Crystal, Space group, System, Method, Result, measured
AlAsO4, P2/c, -, AFQMC on cohesion (against r2SCAN), AFQMC correction to the cohesive energy 0.04 eV/atom, -
Li5Mg3MoO8F, R3, -, DFT (r2SCAN), magnetization M 0.00 μB per atom, -
VW2RuP4, Pc, treated as non-magnetic, DFT (r2SCAN), enthalpy of formation -0.55 eV/atom, -
NaCa3MnO5, C2/m, -, r2SCAN+U, theoretical density 3.64 g/cm^3; E_hull (compound itself excluded from the hull) 73 meV per atom, -
Tl4Bi3Cu3O8, P1, -, r2SCAN+rVV10, magnetization M 0.00 μB per atom, -
AuScO2, P6_3/mmc, -, r2SCAN+rVV10, enthalpy of formation -2.46 eV/atom, -
RbTlS, P4/nmm, -, r2SCAN+rVV10, theoretical density 5.61 g/cm^3; E_hull (compound itself excluded from the hull) 104 meV per atom; energy of cohesion 2.87 eV/atom, -
Pb3Nb4O13, R3m, -, r2SCAN+rVV10, magnetization M 0.00 μB per atom, -
Na13Zn4As3, R3m, -, DFT-PBE, V/N 25.3 Å3/atom, -
Ca(BH4)2, P3121, compare: structure, LDA against the same structure, relative energy ΔE_LDA with respect to the trial's reported lower-energy structure 25 meV per atom, -
Sr3Mg3P4, Cmc2_1, -, r2SCAN+rVV10, magnetization M 0.00 μB per atom, -
Co4Te3Se, Pmm2, "double counting: fixed, kelvin: 600", "PBEsol+DMFT at 600 K with a fixed double counting, paramagnetic", theoretical paramagnetic-phase band gap from dynamical mean-field theory 0.0 eV; DMFT mass renormalization 2.3; DMFT-calculated electronic heat capacity coefficient per f.u. 39.1 mJ/(mol K²); largest PM-state long-lived site magnetic moment along one axis calculated with DMFT 0.8 μ_B; maximum instantaneous local moment along a single axis (DMFT) 1.56 μ_B, -
Cs4HgF4, I4/mmm, -, r2SCAN+rVV10, V/N 28.2 Å3/atom, -
CuCrO(PO4), C2/c, -, DFT (r2SCAN), theoretical min. direct gap 0.85 eV, -
CsNaSnO3, Cmcm, -, DFT (r2SCAN), incompressibility 59 GPa, -
Y2CuO4, I4/mmm, kelvin: 600, "PBEsol+DMFT at 600 K, paramagnetic", DMFT persistent local moment 0.3 μ_B; maximum instantaneous local moment along a single axis (DMFT) 0.81 μ_B, -
ZnFeF4, Cmmm, -, r2SCAN+U, magnetization M 0.00 μB per atom, -
CoAsO4, P3_121, -, hybrid DFT (HSE06), theoretical min. direct gap 3.12 eV; theoretical density 3.68 g/cm^3, -
RbTe2O6, Fd-3m, -, r2SCAN+rVV10, enthalpy of formation -1.32 eV/atom, -
CoRuF6, R-3, -, r2SCAN+U, magnetization M 0.00 μB per atom, -
Hg3Te2At2, I2_13, -, HISS, theoretical E_g (HISS) 2.31 eV; offset of the lowest direct gap above the band gap calculated with HISS 0.07 eV, -
YIrSi, P6_3/mmc, -, DFT-PBE, magnetization M 0.00 μB per atom, -
FeNi3P2, Pn-3m, -, DFT (r2SCAN), enthalpy of formation -0.47 eV/atom, -
2H-LaBr2, P6_3/mmc, -, r2SCAN+rVV10, magnetization M 0.00 μB per atom, -
elpasolite Cs2NaLaCl6, Fm-3m, -, r2SCAN0, V/N 33.3 Å3/atom, -
AgTcO(PO4), Pna2_1, -, DFT (r2SCAN), theoretical E_gap 1.47 eV, -
K2BaSbH, P4/mbm, -, HSEsol, V/N 30.7 Å3/atom, -
EuMoN2, P6_3/mmc, -, DFT-PBE, enthalpy of formation -0.76 eV/atom, -
NaLi2AlH6, P2_1/c, -, DFT (r2SCAN), theoretical density 1.23 g/cm^3; E_hull (compound itself excluded from the hull) 24 meV per atom; energy of cohesion 2.48 eV/atom, -
CoF2, Pa-3, -, r2SCAN+U, theoretical density 4.99 g/cm^3; E_hull (compound itself excluded from the hull) 25 meV per atom, CoF2 (P42/mnm): density = 4.46 g/cm³ (298 K)
NaNiPO4·3H2O, P3, -, r2SCAN+U+rVV10, V/N 8.2 Å3/atom, -
Li3SbSI4, P2_1, -, r2SCAN+D4, theoretical E_gap 2.38 eV, -